First-principles data

compound  space group  case  method  remark  result
O-precovered Ru(0001) (12.6 O per nm²) with adsorbed CH$_{2}$C(CH)CH$_{2}$  -  1.59 nm² cell  RPBE//rev-vdW-DF2  the same calculation in rev-vdW-DF2 missed its lab check on clean surfaces  formation energy relative to CH$_{4}$(g) and H$_{2}$(g) 6.73 eV
Cl on O's site in amorphous InGaZnO4 of low density (5.53 g/cm³)  -  at an O site originally bonded to In at 2.14 Å, In at 2.18 Å, In at 2.25 Å, In at 2.26 Å  HSE06 (relaxed in HSE06)  a learned potential made the glass; not checked against measurements; one site in one model; the ion has left its site, so it's more like an interstitial near a neutral vacancy  (−1/+1) CTL below the CBM -0.35 eV
amorphous In-Zn oxide (In:Zn = 1:2)  -  Zn atom (bonded to 4 O at 1.99 to 2.04 Å), defect-free, quenched sample 1  HSE06 on r2SCAN geometries  such values missed their lab check; a learned potential made the glass  ⁶⁷Zn quadrupolar coupling constant C_Q -17.8 MHz
non-crystalline In–Ga–Zn oxide with [In]:[Ga]:[Zn] = 2:1:1  -  In atom (bonded to 5 O and 1 H; to 5 O without the defect; 2.28 Å from the defect) at an O vacancy holding two H (charge 0; as two H on metals; the missing O was bonded to 3 In and 1 Zn; nearest metals In at 2.0 Å, In at 2.2 Å, In at 2.3 Å, Zn at 3.1 Å and Ga at 3.6 Å)  HSE06 on r2SCAN geometries  such values missed their lab check, which had only other elements; a learned potential made the glass  quadrupole coupling constant C_Q of ¹¹⁵In 228 MHz
one Fe atom on free-standing pristine monolayer 1T-PtSe2  -  -  HSE06+rVV10 on r2SCAN+rVV10 geometries  not checked against measurements; may not be converged; a trap on the path costs more to leave  barrier to cross the sheet from its landing position 0.05 eV
SH neutral loss (B(SH)$_{3}$⁻ → B(SH)$_{2}$⁻, gas phase)  -  -  ωB97M-V//ωB97X-D3(BJ)  not checked against measurements; the ion is at best metastable  D(0 K) 3.04 eV
Nb at an Ta site in a-TaN  -  mean over sites  RPBE on r2SCAN geometries  not checked against measurements; a learned potential made the glass; sites were chosen for an easy hop of the host's atom  solute–vacancy binding energy for an adjacent Ta vacancy (positive = attraction) -0.08 eV; migration barrier into a neighboring Ta vacancy 1.48 eV; ΔQ relative to Ta self-diffusion (ΔE$_{m}$ − E$_{b}$, vacancy mechanism, E$_{b}$ > 0 for attraction) -0.10 eV
β-Ga2O3  C2/m  Ag on Ga's site, in its lowest form at each charge  r²SCAN  not checked against measurements  relaxation volume ΔV$_{rel}$ of the 0 charge state 7.3 Å^3
AlN(0001) surface with 3/4 ML NH$_{2}$ and 1/4 ML NH$_{3}$ atop Al, after substitution of Cl for 6.0 NH$_{2}$ per nm²  -  removal of one surface atom as AlCl3(g), 1.00 nm² cell  HSE06//r2SCAN+rVV10  not checked against measurements; a rebuilt layer, which a real surface needn't reach; an upper bound; the polar slab has an unscreened field  removal energy of the most easily removed site found, with surface species providing any ligands 4.44 eV
amorphous In-Ga-Zn oxide (In:Ga:Zn = 1:3:6)  -  Zn atom (bonded to 4 O at 1.97 to 2.03 Å), defect-free, quenched sample 3  r2SCAN with semicore states  such values missed their lab check; a learned potential made the glass  ⁶⁷Zn quadrupolar coupling constant C_Q 18.4 MHz
bixbyite In$_{2}$O$_{3}$  Ia-3, #206  point defect $\mathrm{Tc_{In}}$, in its lowest form at each charge  r²SCAN  not checked against measurements  relaxation volume in charge state +2 with the Fermi level at the valence band maximum -3.3 Å^3; Ω$_{rel}$ for q = +2 with E$_{F}$ at the conduction-band minimum 7.5 Å^3
monoclinic (P21/c) Hf0.5Zr0.5O2 with Ge on 3.12% of the cation sites and uncompensated vacancies on 1.56% of the O sites  -  stress-free, one quasi-random Zr16Hf15GeO63 cell  GGA-PBEsol  not checked against measurements  calculated band-gap energy (counting any defect levels) 2.47 eV
reaction NiCp2* + H* → Ni(Cp)* + CpH* on Ni-terminated δ-Ni2Si(100) (axes b < a < c)  -  -  harmonic transition-state theory on r2SCAN+rVV10//rev-vdW-DF2  the same calculation in rev-vdW-DF2 missed its lab check on barriers; the path may rise further; only an estimate, as no saddle converged  log10 of the site-normalized forward rate constant in s⁻¹ at unit coverages, 200 °C 3.2; log10 of the site-normalized forward rate constant in s⁻¹ at unit coverages, 300 °C 5.1; log10 of the site-normalized forward rate constant in s⁻¹ at unit coverages, 400 °C 6.4; log10 of the reverse rate constant in s⁻¹ at 300 °C, per site at unit coverages -18.4
Si(100)-(2×1), with one H on each dimer atom  -  band of the antisymmetric Al-C stretch of CH3 bonded to Al (mixed with the rock of CH3 bonded to Al; one mode per cell) at the reacting site after the step Si-H* + AlMe3 → Si-AlMe2* + CH4, 1.2 nm² cell  r2SCAN+rVV10  the product may have lower forms  mean bond length ⟨r⟩ of the stretching bonds 1.951 Å; bond-parallel Cartesian force constant k$_{∥}$ between the two bonded atoms 12.2 eV/Å²; contribution of the assigned motion to the band 68 %
free-standing rutile (P42/mnm) GeO$_{2}$(110) slab with 4 cation layers  -  2×1 cell, with 2 H2O taken up on each face per 36 Å² cell  r2SCAN+rVV10  not checked against measurements  average bond length in cation layer 1 from the surface (averaged over both surfaces) 1.894 Å; average bond length in cation layer 2 from the surface (averaged over both surfaces) 1.888 Å
free-standing slab model of the anatase (I41/amd) TiO$_{2}$ (100) surface containing 9 cation layers  -  bare  r2SCAN+rVV10  the same calculation in HSE06 missed its lab check; the k-mesh can miss a band edge  ionisation energy I from bulk E$_{v}$ (mean of top and bottom faces) 7.45 eV
In + Os system (two neutral atoms in free space)  -  lowest electronic state found, spin-unrestricted  scalar-relativistic r2SCAN  -  spin-squared expectation value ⟨S²⟩ at 1.5 Å 0.76; spin-squared expectation value ⟨S²⟩ at 1.6 Å 1.08; spin-squared expectation value ⟨S²⟩ at 1.8 Å 3.79; spin-squared expectation value ⟨S²⟩ at 2 Å 3.80; spin-squared expectation value ⟨S²⟩ at 2.2 Å 3.78; spin-squared expectation value ⟨S²⟩ at 2.4 Å 3.80
β-Si$_{3}$N$_{4}$(0001) (OH: 6.0 nm⁻², NH: 6.0 nm⁻²)  -  etch step (*N)2(*NH)SiF + HF(g) + H2O(g) → (*N)2SiF2···*NH2 + H2O(g) (HF adding across the Si-N back bond (to *NH), with H2O as the proton's relay), 1.50 nm² cell  r2SCAN+rVV10  the surface is metastable, as it has a lower form  Si–F distance of the newly created bond at the product geometry 1.66 Å; N–H distance of the newly created bond at the product geometry 1.03 Å
Ga-Zn-O in the amorphous phase (Ga:Zn at. ratio 1:1)  -  H atom (of a hydroxyl; nearest O at 1.035 and 1.46 Å; its O has Ga at 1.83 Å (which has 4 O), Zn at 2.00 Å (4 O)) at interstitial H (charge +1; as a hydroxyl; nearest metals Ga at 2.3 Å, Zn at 2.3 Å, Ga at 2.4 Å, Ga at 2.6 Å and Zn at 2.8 Å)  HSE06 on r2SCAN geometries  such values missed their lab check, which had only other elements; a learned potential made the glass  ²H C_Q 0.121 MHz; EFG asymmetry parameter η 0.09
clean Ag(111)  -  ordered monolayer of the thiol C8H18S (R-SH → RS* + ½ H2, R = octyl), 3.97 molecules per nm², 2 per cell  optB88-vdW on rev-vdW-DF2 geometries  not checked against measurements; noisy by about 0.05 eV  bare-surface work function Φ$_{0}$ 4.81 eV
cubic BAs  F-43m  Sn on B's site, charge +1, no free-carrier scattering, 1e20 defects/cm³  HSE06 (partly with r2SCAN force constants) + T-matrix and Boltzmann transport  the same calculation in r2SCAN missed its lab check on dopants that give free carriers; from a small supercell, whose images affect the defect strongly  ⟨τ$_{ph}$-def⁻¹⟩ at 1.5 THz 0.86 ns⁻¹; ⟨τ$_{ph}$-def⁻¹⟩ at 2 THz 4.6 ns⁻¹; ⟨τ$_{ph}$-def⁻¹⟩ at 3 THz 290 ns⁻¹; ⟨τ$_{ph}$-def⁻¹⟩ at 4 THz 67 ns⁻¹; ⟨τ$_{ph}$-def⁻¹⟩ at 6 THz 66 ns⁻¹; ⟨τ$_{ph}$-def⁻¹⟩ at 8 THz 43 ns⁻¹
a shorted capacitor of tetragonal (P4mm) KNbO3 (001) between Rh(001) electrodes  -  17 cation planes thick, ending in NbO2, fcc Rh strained to fit the film, abrupt single-domain model  TASK on r2SCAN+rVV10 geometries  the same calculation in HSE06 missed its lab check; sensitive to the k-mesh; carriers spilled into the film in r2SCAN+rVV10, so barriers and fields reflect a pinned band edge, not the interface  electron Schottky barrier height with polarization pointing away from the interface 0.26 eV; electron SBH at the interface on the head side of the polarization vector -0.53 eV; p-type SBH (polarization away from the interface) 2.18 eV; hole Schottky barrier height with polarization pointing toward the interface 2.97 eV
PtSi  Pnma, #62  randomly distributed Pt vacancies, 3.0 per 100 lattice sites, or 6% of the Pt sites, atoms at rest, averaged over directions  PBEsol + Kubo-Greenwood  not checked against measurements; the perfect host distorts too; part may come from the host's own distortion  residual resistivity ρ$_{0}$ 86.0 μΩ cm; residual resistivity per unit defect concentration 29 μΩ cm per % of sites
gas-phase ion-pair formation e⁻ + MgEt2 → MgEt⁺ + C2H5⁻ + e⁻  -  -  PBE0-D3(BJ)//ωB97X-D3(BJ)  not checked against measurements  thermochemical threshold E$_{th}$(0 K) 9.05 eV